We ran DFT-r2SCAN on the LaPt5(10-10) surface [P6/mmm] (terminated by Pt over 2 Pt and, on the other side, terminated by LaPt over Pt) and found that its mean surface energy is 1.71 J/m² and its mean tensile surface stress averaged over directions is 0.3 N/m. We ran DFT-r2SCAN on the (100) surface of Ti4P3 [I-43d] (ending in P over 2 Ti and, on the other side, ending in 2 Ti over 2 P) and found that its mean surface energy is 1.62 J/m² and its mean tensile surface stress averaged over directions is 1.4 N/m. We ran r2SCAN+rVV10 on the (100) surface of Ti3Sn5S12 [Pm] (ending in Sn over S, S, Ti (out of TiS) and S and, on the other side, ending in Sn over S (out of TiS), S, Ti and S) and found that its mean surface energy is 0.38 J/m² and its mean tensile surface stress averaged over directions is 0.3 N/m. When the La2PtCu(100) surface [Pmc21] (terminated by LaPt over LaCu and, on the other side, terminated by LaCu over LaPt) is calculated with DFT-r2SCAN, the mean surface energy is 1.00 J/m² and the mean tensile surface stress averaged over directions is 1.0 N/m. When the ordered Hf0.5Ti0.5O2(110) surface [Cmmm] (terminated by O over Ti and, on the other side, terminated by O over Hf) is calculated with DFT-r2SCAN, the mean surface energy is 1.24 J/m² and the mean tensile surface stress averaged over directions is 0.4 N/m. We ran DFT-r2SCAN on the (10-11) surface of MoN [P63/mmc] (ending in Mo over Mo and N and, on the other side, ending in Mo over N, N, Mo and N) and found that its mean surface energy is 2.16 J/m² and its mean tensile surface stress averaged over directions is 4.6 N/m. We ran DFT-r2SCAN on the (001) surface of La2IrPd3Ga4 [P-4m2] (ending in Ga over IrPd and, on the other side, ending in La over Pd) and found that its mean surface energy is 1.35 J/m² and its mean tensile surface stress averaged over directions is 1.2 N/m. We ran DFT-r2SCAN on the gamma-CuTi-type ZrAg(101) surface (terminated by Zr over Zr and, on the other side, terminated by Ag over Ag) and found that its mean surface energy is 1.76 J/m² and its mean tensile surface stress averaged over directions is 1.9 N/m. We ran DFT-r2SCAN on the (001) surface of La2Au3Ga4Al [P-4m2] (ending in half a plane of La over Au and, on the other side, ending in half a plane of La over Ga) and found that its mean surface energy is 1.42 J/m² and its mean tensile surface stress averaged over directions is 0.4 N/m. When the SrRhIrGa2(101) surface [I-4m2] (terminated by Ga over Ir and, on the other side, terminated by Ga over Rh) is calculated with DFT-r2SCAN, the mean surface energy is 1.47 J/m² and the mean tensile surface stress averaged over directions is 0.1 N/m. We ran DFT-r2SCAN on the (101) surface of LiZn(SO4)F [Pnma] (ending in O (out of SOF) over 2 O, ZnO, S2O (out of S2O2) and ZnO and, on the other side, ending in O (out of S2O2) over SF (out of SOF) and O) and found that its mean surface energy is 0.57 J/m², its filled surface states above valence top is 0.86 eV, its empty surface states below conduction bottom is 0.32 eV and its mean tensile surface stress averaged over directions is 1.1 N/m. We ran r2SCAN+rVV10 on the (001) surface of Hg2CdTe3 [Cc] (ending in Hg2Cd over 3 Te and, on the other side, ending in 3 Te over Hg2Cd) and found that its mean surface energy is 0.58 J/m² and its mean tensile surface stress averaged over directions is 0.8 N/m. When the (100) surface of TiFeIrIn [F-43m] (ending in FeIr over TiIn and, on the other side, ending in TiIn over FeIr) is calculated with DFT-r2SCAN, the mean surface energy is 2.02 J/m² and the mean tensile surface stress averaged over directions is 2.8 N/m. We ran DFT-r2SCAN on the Th2AlH4(110) surface [I4/mcm] (terminated by half a plane of H over Th and, on the other side, terminated by half a plane of H over Th2H4) and found that its mean surface energy is 1.13 J/m² and its mean tensile surface stress averaged over directions is -0.1 N/m. When the BiNiO3(110) surface [P21/m] (terminated by O over Bi2O and, on the other side, terminated by O over O and 2 Ni) is calculated with r2SCAN+U, the mean surface energy is 0.95 J/m² and the mean tensile surface stress averaged over directions is 0.3 N/m. When the ordered Mg0.5Hg0.5Te(01-18) surface [R3m] (terminated by HgTe (out of MgHgTe2) over MgHgTe2 and, on the other side, terminated by MgTe (out of MgHgTe2) over MgHgTe2) is calculated with r2SCAN+rVV10, the mean surface energy is 0.40 J/m² and the mean tensile surface stress averaged over directions is 0.2 N/m.